P substituting for Al at the (112)[1-10] symmetric tilt grain boundary in θ-CuAl2 (one solute atom per 0.83 nm²) was studied in r²SCAN (remark: not checked against measurements), where its segregation energy from a substitutional site in bulk CuAl2 (negative if bound) (most stable site) equals -0.28 eV.